First-principles data

Task: estimate the transition-state theory on rev-vdW-DF2//r²SCAN+rVV10 result for the etch step (*O)3Si(CH3) + HF(g) + H2O(g) → (*O)3SiF + CH4(g) + H2O(g) (HF replacing CH3, with H2O as the proton's relay) on amorphous SiO2 with 4.1 Si-CH3 per nm² (at the Si that starts bonded to O at 1.61, O at 1.64, O at 1.66 and C at 1.84 Å, whose 1.84 Å bond breaks, 1.45 nm² cell) (remark: r2SCAN+rVV10 missed its lab check on barriers; a lower path may exist; may include the release of crowding strain; one patch of a glass that a learned potential made; one site of one small amorphous model).
Answer: log10 of the rate constant in s⁻¹ for passage from the adsorbed state through the TS at 25 °C -27.6, log10 of the rate constant in s⁻¹ for passage from the adsorbed state through the TS at 250 °C -10.8 and log10 of the rate constant in s⁻¹ for passage from the adsorbed state through the TS at 600 °C -1.9

Task: estimate the transition-state theory on rev-vdW-DF2//r²SCAN+rVV10 result for the reaction Si3H8(g) + H* → Si2H5* + SiH4(g) (exchange with a surface group; the molecule's Si atom gives one of its own H atoms to the leaving group, and takes the surface's) at a surface Ge atom next to Ge on H/Si(001)-(2×1) (A = 2.36 nm² per surface cell) (remark: not checked against measurements).
Answer: common logarithm of the rate constant in s⁻¹ for the adsorbed reactant to cross the barrier at 800 °C 4.9 and common logarithm of the rate constant in s⁻¹ for the adsorbed reactant to cross the barrier at 1000 °C 6.1

Q: What does transition-state theory on ωB97M-V//r²SCAN+rVV10 with a CCSD(T) cluster correction give for the reaction BCl3(g) + H* → BCl2* + HCl(g) (exchange with a surface group; the two bonds swap partners) at a surface Si atom at a step's edge on H-terminated Si(001)-(2×1) with nonrebonded SB steps (A = 4.73 nm² per surface cell) (remark: not checked against measurements)?
A: The common logarithm of the rate constant in s⁻¹ for the adsorbed reactant to cross the barrier at 800 °C is 1.9 and the common logarithm of the rate constant in s⁻¹ for the adsorbed reactant to cross the barrier at 1000 °C is 3.5.